compound & symmetry & system & theory & remark & result \\
\hline
Ta4N5 & I4/m & Fe-on-N substitution, lowest-energy inequivalent site, rich limits bounded by the elemental phases or spontaneous vacancy formation, competing compounds not considered & optB86b-vdW on r2SCAN geometries & not checked against measurements & solution energy (Ta-rich, Fe from bulk Fe) 1.11 eV; solution energy (N-rich, Fe from bulk Fe) 3.16 eV \\
CoTi & Pm-3m & C trapped at a vacancy of Ti, C next to 2 Co and 4 Ti, one Co atom moved from its own site to a site of Ti, including the vacancy's formation, C taken from CH4 with release of H2, removed Ti referred to the pure element & r2SCAN+rVV10 on rescaled r2SCAN geometries & not checked against measurements; run without spin, though r2SCAN and PBEsol would make the crystal ferromagnetic; the whole cell distorts, so it may depend much on the cell's size; the whole cell distorts around the lone vacancy, so it may depend much on the cell's size; a site further from the vacancy may bind it more & solution energy (without zero-point energy) 1.36 eV; solution energy (with zero-point energy from r2SCAN) 0.81 eV \\
hafnium diboride & P6/mmm & Be-on-B substitution & optB86b-vdW on r2SCAN geometries & not checked against measurements; may not be converged with the cell's size & solution energy (against bulk Be and bulk B) 0.75 eV \\
InGaZnO4 (amorphous) & - & one N2 molecule, energetically preferred site in one glass model, centered 1.2 Å from the nearest atom of the unperturbed network, closest approach N–O at 2.57 Å & r2SCAN on r2SCAN+rVV10 geometries & not checked against measurements; a learned potential made the glass; bonds of the glass change & solution energy (from the free gas, negative if bound) 1.51 eV \\